First-principles data

A defect pair of a carbon vacancy defect and sulfur incorporated on the carbon sublattice (Vac_C–S_C) in 4H-carborundum (first defect on the hexagonal (h) and second on the cubic (k) C site, net magnetic moment 0 μB when the charge is +2 and 1 μB when it is +1) was studied in DD-r2SCAN (remark: such values missed their lab check), where its E(q = +2, R_eq of q = +1) − E(q = +2, R_eq of q = +2) equals 0.67 eV, its Huang–Rhys factor S for relaxation in charge state +2 from the geometry of charge state +1 equals 22, its effective phonon frequency ħΩ for charge state +2 in the +2/+1 configuration coordinate diagram equals 27 meV, its E(q = +1, R_eq of q = +2) − E(q = +1, R_eq of q = +1) equals 0.78 eV, its Huang–Rhys factor S for relaxation in charge state +1 from the geometry of charge state +2 equals 22 and its effective phonon frequency ħΩ for charge state +1 in the +2/+1 configuration coordinate diagram equals 32 meV. A defect pair of carbon at an interstitial site and substitutional boron (C_i–B_Si) in diamond cubic elemental silicon (spin state with total moment 0 μB for defect charge +1 and 1 μB for defect charge 0) was studied in hybrid DFT (HSE06) (remark: from an extrapolated curve; such values missed their lab check), where its E(q = 0, R_eq of q = +1) − E(q = 0, R_eq of q = 0) equals 1.58 eV. Within DD-r2SCAN, a defect pair of an aluminum vacancy defect and gallium incorporated on the aluminum sublattice (Vac_Al–Ga_Al) in wurtzite aluminium nitride in P63mc, no. 186 (spin state with total moment 2 μB for defect charge -1 and 1 μB for defect charge -2) (remark: such values missed their lab check) is found to have an E(q = -1, R_eq of q = -2) − E(q = -1, R_eq of q = -1) of 0.79 eV, a Huang–Rhys factor S for relaxation in charge state -1 from the geometry of charge state -2 of 12, an effective phonon frequency ħΩ for charge state -1 in the -1/-2 configuration coordinate diagram of 57 meV, an E(q = -2, R_eq of q = -1) − E(q = -2, R_eq of q = -2) of 0.84 eV, a Huang–Rhys factor S for relaxation in charge state -2 from the geometry of charge state -1 of 12 and an effective phonon frequency ħΩ for charge state -2 in the -1/-2 configuration coordinate diagram of 61 meV. Within HISS, an aluminum vacancy defect (Vac_Al) in theta-aluminum(III) oxide in C2/m, no. 12 (Al site with O coordination number 4 and average bond distance 1.77 Å, supercell moment 2 μB for charge -1, 1 μB for charge -2, metastable atomic arrangement for charge -1) (remark: such values missed their lab check) is found to have an E(q = -1, R_eq of q = -2) − E(q = -1, R_eq of q = -1) of 1.59 eV, a Huang–Rhys factor S for relaxation in charge state -1 from the geometry of charge state -2 of 23, an effective phonon frequency ħΩ for charge state -1 in the -1/-2 configuration coordinate diagram of 63 meV, an E(q = -2, R_eq of q = -1) − E(q = -2, R_eq of q = -2) of 1.70 eV, a Huang–Rhys factor S for relaxation in charge state -2 from the geometry of charge state -1 of 23 and an effective phonon frequency ħΩ for charge state -2 in the -1/-2 configuration coordinate diagram of 68 meV. A defect pair of hydrogen at an interstitial site and tin incorporated on the hafnium sublattice (H_i–Sn_Hf) in monoclinic hafnium(IV) oxide in P21/c, no. 14 (spin state with total moment 1 μB for defect charge -2 and 0 μB for defect charge -3) was studied in hybrid DFT (HSE06) (remark: one charge is never the lowest (negative U); the pair isn't bound at some charges; such values missed their lab check), where its E(q = -2, R_eq of q = -3) − E(q = -2, R_eq of q = -2) equals 1.24 eV, its Huang–Rhys factor S for relaxation in charge state -2 from the geometry of charge state -3 equals 33, its effective phonon frequency ħΩ for charge state -2 in the -2/-3 configuration coordinate diagram equals 32 meV, its E(q = -3, R_eq of q = -2) − E(q = -3, R_eq of q = -3) equals 1.19 eV, its Huang–Rhys factor S for relaxation in charge state -3 from the geometry of charge state -2 equals 33 and its effective phonon frequency ħΩ for charge state -3 in the -2/-3 configuration coordinate diagram equals 30 meV. Within DFT (r2SCAN), a defect pair of hydrogen at an interstitial site and tin incorporated on the gallium sublattice (H_i–Sn_Ga) in hexagonal gallium mononitride (total magnetic moment 1 μB for q = +1 and 0 μB for q = 0, metastable configuration at q = +1) (remark: one charge is never the lowest (negative U); such values missed their lab check) is found to have an E(q = +1, R_eq of q = 0) − E(q = +1, R_eq of q = +1) of 0.65 eV, a Huang–Rhys factor S for relaxation in charge state +1 from the geometry of charge state 0 of 16, an effective phonon frequency ħΩ for charge state +1 in the +1/0 configuration coordinate diagram of 35 meV, an E(q = 0, R_eq of q = +1) − E(q = 0, R_eq of q = 0) of 0.96 eV, a Huang–Rhys factor S for relaxation in charge state 0 from the geometry of charge state +1 of 19 and an effective phonon frequency ħΩ for charge state 0 in the +1/0 configuration coordinate diagram of 47 meV. Within DFT (r2SCAN), phosphorus incorporated on the oxygen sublattice (P_O) in β-gallium sesquioxide in C2/m, no. 12 (on the O site with 4 Ga neighbours at a mean 2.01 Å, and after taking an electron on the O site with 3 Ga neighbours at a mean 1.87 Å, net spin 0 μB at charge +7 and 1 μB at charge +6) (remark: it has rearranged away from the named sites; the same atoms are lower as another defect; one charge is never the lowest (negative U); an unsure charge correction; such values missed their lab check) is found to have an E(q = +7, R_eq of q = +6) − E(q = +7, R_eq of q = +7) of 2.16 eV.